Calculated properties

CsRb7As2I2 in Pm was studied in r2SCAN, where its enthalpy of mixing ΔH_mix from the R-3m end members Cs4AsI and Rb4AsI equals 6.119 meV per atom.